Simulation summary

CsO6UV(021) slab (P21/c), terminated by a half-occupied layer of O, with Cs beneath, from the bulk band edges
functional: HSE06
ionization energy: 7.17 eV

Co2Sn8Sr(010) slab (Cccm), terminated by a half-occupied layer of Sn, with 2 Sn and Sn beneath
functional: r2SCAN
E_vac − EF: 4.19 eV

AsS2(-111) slab (P-1), AsS-terminated, with S beneath, from the bulk band edges
functional: HSE06
conduction band minimum below the vacuum level: 3.62 eV

Ru3Si(100) slab (P4/mmm), terminated by Si (out of RuSi), with 2 Ru beneath
functional: r2SCAN
E_vac − EF: 4.64 eV